formula  case  theory  remark  Φ_bare [eV]
Au(111) (clean surface)  ordered monolayer of the thiol C10H5F17S (R-SH → RS* + ½ H2, R = 1H,1H,2H,2H-perfluorodecyl), 1-molecule cell, 3.43 molecules/nm²  r2SCAN+rVV10 on rev-vdW-DF2 geometries  not checked against measurements; without the herringbone reconstruction  5.28
uncoated TiN(100) substrate  ordered monolayer of the thiol C18H38S (R-SH → RS* + ½ H2, R = octadecyl), 2-molecule cell, 4.48 molecules/nm²  optB88-vdW on rev-vdW-DF2 geometries  not checked against measurements; noisy by about 0.05 eV  3.19
Ag(111) (clean surface)  ordered monolayer of the thiol C11H24S (R-SH → RS* + ½ H2, R = undecyl), 1-molecule cell, 4.63 molecules/nm²  BEEF-vdW on rev-vdW-DF2 geometries  not checked against measurements  4.65
Cu(100) (clean surface)  ordered monolayer of the phosphonic acid C18H39O3P (R-PO(OH)2 → RPO3H* + ½ H2, R = octadecyl), 2-molecule cell, 5.26 molecules/nm²  optB88-vdW on rev-vdW-DF2 geometries  not checked against measurements; noisy by about 0.05 eV  4.83
Ta(110) (clean surface)  ordered monolayer of the carboxylic acid C9H18O2 (R-COOH → RCOO* + ½ H2, R = octyl), 2-molecule cell, 5.21 molecules/nm²  optB88-vdW on rev-vdW-DF2 geometries  not checked against measurements; noisy by about 0.05 eV  4.99
Mo(110) (clean surface)  ordered monolayer of the phosphonic acid C11H25O4P (R-PO(OH)2 → RPO3H* + ½ H2, R = 11-hydroxyundecyl), 1-molecule cell, 4.77 molecules/nm²  optB88-vdW on rev-vdW-DF2 geometries  not checked against measurements; noisy by about 0.05 eV  4.85
Ru(0001) (clean surface)  ordered monolayer of the thiol C12H10S (R-SH → RS* + ½ H2, R = biphenyl-4-yl), 2-molecule cell, 3.97 molecules/nm²  optB88-vdW on rev-vdW-DF2 geometries  not checked against measurements; noisy by about 0.05 eV  5.32
bare Co(0001)  ordered monolayer of the phosphonic acid C11H23O3P (R-PO(OH)2 → RPO3H* + ½ H2, R = undec-10-enyl), 4.76 molecules per nm², 1 per cell  optB88-vdW on rev-vdW-DF2 geometries  not checked against measurements; noisy by about 0.05 eV  5.24
bare W(110)  ordered monolayer of the phosphonic acid C12H24F3O3P (R-PO(OH)2 → RPO3H* + ½ H2, R = 12,12,12-trifluorododecyl), 4.04 molecules per nm², 2 per cell  optB88-vdW on rev-vdW-DF2 geometries  not checked against measurements; noisy by about 0.05 eV  5.07
Ir(111) (clean surface)  ordered monolayer of the phosphonic acid C8H19O3P (R-PO(OH)2 → RPO3H* + ½ H2, R = octyl), 2-molecule cell, 4.49 molecules/nm²  BEEF-vdW on rev-vdW-DF2 geometries  not checked against measurements  5.72